Computed values

We ran r2SCAN on Sc2MnSi2 in P4/mbm, no. 127 and found that its shear modulus is 81.1 GPa, its elastic modulus is 190 GPa, its ν is 0.17, its ρ is 3.89 g/cm³, its B is 96.3 GPa and its universal elastic anisotropy (AU) is 0.38.

We ran r2SCAN on Zr2Rh3Zn2 in C2/m, no. 12 and found that its ε2 at 0.5 eV excluding the intraband (Drude) term is 36, its ε2 at 0.75 eV excluding the intraband (Drude) term is 37, its ε2 at 1 eV excluding the intraband (Drude) term is 27, its ε2 at 1.25 eV excluding the intraband (Drude) term is 28, its ε2 at 1.5 eV excluding the intraband (Drude) term is 25 and its ε2 at 2 eV excluding the intraband (Drude) term is 19.

We ran r2SCAN on Ce2Co15Al2 in R-3m, no. 166 and found that its elastic constant C11 is 243 GPa, its elastic constant C12 is 132 GPa, its elastic constant C13 is 93.2 GPa, its elastic constant C33 is 260 GPa, its elastic constant C44 is 41.1 GPa and its elastic constant C14 is -15.0 GPa.

When NaHF2 in Pnnm, no. 58 is calculated with r2SCAN, the formation energy is -2.39 eV atom⁻¹. Experiment gives NaHF2 (R-3m) a formation enthalpy of -920.27 kJ/mol, or -2.3845 eV/atom (298 K).